- α-cristobalite SiO₂(101) with single silanols (one OH per surface Si) at 4.9 per nm², reaction O-AlCl2* + H2O → O-AlCl(OH)* + HCl (co-reactant's ligand exchange; following O-H* + AlCl3 → O-AlCl2* + HCl; the grafted Al is bonded to one O and one OH of the surface), 1.63 nm² slab cell: r²SCAN+rVV10 (remark: this method missed its lab check on barriers; a higher saddle may lie on the way) activation barrier relative to the adsorbed state 1.11 eV, E_TS relative to separated reactants 0.10 eV, reverse activation energy from the adsorbed products 0.39 eV, overall kinetic barrier for reaction and desorption (largest cumulative climb between any state and a later one) 1.23 eV
- Si(100)(2×1)-Cl, one Cl atop each dimer atom, etch step (*Si)SiCl3 → *SiCl + SiCl2(g) (SiCl2 leaving; once the site has reacted with 2 HCl), lateral cell area of 1.18 nm²: HSE06-D3(BJ)//r²SCAN+rVV10 (remark: r2SCAN+rVV10 missed its lab check on barriers; includes the strain of a crowded layer) activation barrier 1.69 eV, reverse activation energy from the adsorbed products 0.71 eV